Computed values

transition-state theory on ωB97M-V//r2SCAN+rVV10 predicts that the reaction [C4H10O3Si]H* + HfCl4 → [C4H10O3Si]HfCl3* + HCl at a full inhibitor layer of butyltrihydroxysilane (bound by Si(nBu)(OH)3 + OH* → SiC4H11O3* + H2O; 4.2 per nm²), less one molecule per cell, on amorphous HfO2 film surface with an areal OH density of 6.7/nm² (1.19 nm² cell, gas at 10 Pa) (remark: not checked against measurements; an unconfirmed saddle; one patch of a glass that a learned potential made; the reference layer relaxed to a lower form; with estimated vibrations) has a log10 of the rate constant of the reaction from the adsorbed state in s⁻¹ (250 °C) of -1.1.

transition-state theory on rev-vdW-DF2//r2SCAN+rVV10 gives the reaction MoCl5 → MoCl4* + Cl* at a full inhibitor layer of butylphosphonic acid (bound by BuPO3H2 + OH* → PC4H10O3* + H2O; 3.4 per nm²) on amorphous MoO3 with 4.1 OH per nm² (a model of molybdenum's native oxide) (1.46 nm² cell, gas at 10 Pa) (remark: not checked against measurements; a lower path may exist; a structure isn't fully relaxed; from a constrained structure, not a true saddle; may be too low, as electrons probably enter the slab's coarsely sampled conduction band; one patch of a glass that a learned potential made; with estimated vibrations) a log10 of the rate constant of the reaction from the adsorbed state in s⁻¹ (400 °C) of 7.1.